With r2SCAN + harmonic transition-state theory, we obtain for Br migration by the interstitial mechanism in Ru2Al3 (space group I4/mmm) (in the fastest direction, within the (001) plane, under 1 bar of Br2, as if the solution stayed dilute and no compound formed) (remark: not checked against measurements; the small cell strains the interstitial, raising its energy; the small cell strains the saddle, raising its energy; reaching this path from the most stable site may cost more) a log₁₀ of the permeability Φ (atoms m⁻¹ s⁻¹) at 100 °C of -97.4, a log₁₀ of the permeability Φ (atoms m⁻¹ s⁻¹) at 400 °C of -46.3 and a log₁₀ of the permeability Φ (atoms m⁻¹ s⁻¹) at 800 °C of -22.6.

With rev-vdW-DF2, we obtain for atomic Ni adsorbed on Ni/Si-terminated NiSi(010) (axes b < a < c) a q_ads (Bader) of -0.38 e, a work function change upon adsorption at one adsorbate per 1.16 nm² of 0.03 eV and a top harmonic vibrational frequency of the adsorbed species of 246 cm⁻¹.

With r2SCAN, we obtain for an O atom (bonded to 1 In, 1 Ga and 1 Zn; 3.33 Å from the defect) at an O vacancy holding one H (charge -1; as H on metal; the missing O was bonded to 1 Ga and 2 Zn; nearest metals Zn at 1.6 Å, Ga at 1.7 Å, Zn at 2.1 Å, Zn at 3.2 Å and Ga at 3.3 Å) in amorphous indium gallium zinc oxide with an atomic ratio of In:Ga:Zn = 1:1:2 (remark: such values missed their lab check; a learned potential made the glass; it may ionize in a larger cell; metals trap two of the electrons, and in HSE06 such forms are almost never as stable as charge +1; the sign means little, as η is near 1) a ¹⁷O C_Q of -4.89 MHz and an asymmetry parameter η of the electric field gradient tensor of 0.92.

With rev-vdW-DF2//r2SCAN+rVV10, we obtain for the reaction O-SiHCl2* + H2O2 → O-SiCl2(OH)* + H2O (oxidant's insertion; following O-H* + SiHCl3 → O-SiHCl2* + HCl; the grafted Si is bonded to one O of the surface) on α-cristobalite SiO2(101) surface with 4.9 single silanol groups/nm² (A_cell = 1.63 nm²) (remark: not checked against measurements; a lower path may exist) an E_act (adsorbed reactants → TS) of 0.66 eV, a relative energy of the TS (separated reactants = 0) of 0.00 eV, a backward activation energy from the adsorbed product complex of 4.78 eV and an overall barrier height including desorption, max(E_j − E_i) over all states i and later states j of 0.99 eV.

With PBEsol, we obtain for the point defect Ag_i in α-quartz GeO2 (in the lowest-energy configuration along its migration path) (remark: not checked against measurements) a relaxation volume of the defect with charge +1, electron chemical potential at the VBM of 17.6 Å3 and a charge-state +1 relaxation volume, Fermi level pinned to the conduction band edge of 22.6 Å3.

Calculations on Sc on Hf's site next to Ta on Hf's site in monoclinic HfO2 (space group P21/c) (charge -1, spin 1/2, about C1 symmetry, nucleus: O with 1 Ta at 2.02 Å and 2 Hf at 2.07 to 2.12 Å, 2.02 Å from the atom with the most spin) with PBEsol on HSE06 geometries yield an isotropic hyperfine interaction with the oxygen-17 nucleus of 3.54 MHz, a uniaxial hyperfine constant b of the oxygen-17 nucleus (A∥ = a + 2b) of -2.85 MHz and a spin density integrated over the atom's Voronoi cell of 0.036 electrons.

With HSE06, we obtain for the Ti_Si–Si_C pair in 4H-SiC (space group P63mc, No. 186) (4H polytype, charge -1, spin 1/2, on the quasi-cubic site of C and the quasi-cubic site of Si, about Cs symmetry, nucleus: Si with 3 Si at 2.17 Å and 1 Ti at 2.35 Å, part of the defect, 2.35 Å from the atom with the most spin) a spin density integrated over the atom's Voronoi cell of 0.011 electrons, a l = 0 projected spin population in the atom's PAW sphere of -0.003 electrons, a spin-up minus spin-down p occupation in the atom's PAW sphere of -0.005 electrons and a d contribution to the site's PAW-sphere spin magnetisation of 0.006 electrons.

Calculations on gaseous CuMe (name: methylcopper) with binary-encounter-Bethe (BEB) theory on G0W0 levels//ωB97X-D3(BJ) (remark: not checked against measurements) yield an ionization rate constant K_iz for Maxwellian electrons at T_e = 2 eV of 3e-16 m³/s, an ionization rate constant K_iz for Maxwellian electrons at T_e = 3 eV of 2e-15 m³/s, an ionization rate constant K_iz for Maxwellian electrons at T_e = 5 eV of 1.1e-14 m³/s and an ionization rate constant K_iz for Maxwellian electrons at T_e = 10 eV of 5.3e-14 m³/s.

With PBEsol ΔSCF on r2SCAN+rVV10 geometries, we obtain for a C atom (bonded to O and 2 C, and to Ir of the surface; C-O 1.44 Å, C-C 1.50 to 1.51 Å, C-surface Ir 2.18 Å; one of 2 alike) of intact adsorbed Ir(acac)3 on bare Ir(111) (coverage 0.63 per nm²) (remark: not checked against measurements) a core-level C 1s binding-energy shift (relative to C bonded to O and 2 C in gaseous Ir(acac)3, after adding the adsorbate-free surface's work function) of -0.51 eV.

With RPBE//r2SCAN+rVV10, we obtain for the reaction OH* + NH3 → NH2* + H2O (surface group's replacement) on amorphous InGaZnO4 with 6.9 OH per nm² (1.16 nm² cell) (remark: not checked against measurements; one patch of a glass that a learned potential made) an adsorption energy prior to reaction (negative values indicate binding) of -0.42 eV, a net energy change from isolated reactants to isolated products of 0.27 eV, a reaction energy ΔE_r before product desorption, referenced to the separated reactants of -0.07 eV and a desorption energy of the gaseous byproduct of 0.34 eV.

With TASK on r2SCAN geometries, we obtain for InSb (F-43m) with Sc on 3.12% of the In sites (4.5×10²⁰ cm⁻³) (periodic array of neutral dopants, at the undoped r2SCAN+rVV10 lattice, no spin-orbit coupling) (remark: not checked against measurements) a cell volume times rms matrix element of the dopant potential between conduction states separated by 0.83 Å⁻¹ and lying 0.74 eV from the band edge of 130 eV Å³.

With r2SCAN+rVV10 on rescaled PBEsol geometries, we obtain for the (650) surface of Rh (space group Fm-3m) (unreconstructed, vicinal to (110)) (remark: not checked against measurements; run without spin, though a magnetic state lies lower) a work function of 4.60 eV. When Rh (fcc, Fm-3m) is measured, the work function is 4.75 eV (polycrystal).

With RPBE//rev-vdW-DF2, we obtain for adsorbed SiBr2 on the Mo–Si-terminated t-MoSi2(110) surface (t = tetragonal) (remark: the same calculation in rev-vdW-DF2 missed its lab check; some starts fell apart, so it may be short-lived) an adsorption energy E_ads (negative = bound) of -1.96 eV and a ΔE_f (vs. HBr(g), SiH4(g), H2(g)) of -2.10 eV.

With HSE06 on r2SCAN geometries, we obtain for an O atom (bonded to 3 Ga; 2.50 Å from the defect) at an O vacancy holding one H (charge +1; as H on metal; the missing O was bonded to 3 Ga; nearest metals Ga at 1.7 Å, Ga at 1.9 Å, Ga at 2.8 Å, Ga at 2.9 Å and Ga at 3.2 Å) in amorphous Ga2O3 (remark: such values missed their lab check; a learned potential made the glass) a ¹⁷O C_Q of 6.16 MHz.

With HSE06 on r2SCAN+rVV10 geometries, we obtain for the antipolar Pbca phase of ZrO2 with Y and W substituted on 12.5% and 6.25% of the cation sites, respectively (unstressed, disorder represented by a single Zr26Y4W2O64 quasirandom cell) (remark: not checked against measurements) a total energy difference with respect to the polar Pca2_1 polymorph of 1.5 meV per formula unit.

Calculations on the reaction NH3(g) → NH2* + H* (dissociative adsorption; NH2 goes to the Ge atom and H to the Sn atom) at the two atoms of one dimer (bare Ge and bare Sn) on clean Ge(001)-(2×1) (in-plane supercell area 2.56 nm²) with RPBE//r2SCAN+rVV10 (remark: not checked against measurements) yield an adsorption energy prior to reaction, negative for binding of -0.66 eV and a reaction energy relative to the separated reactants of 0.07 eV.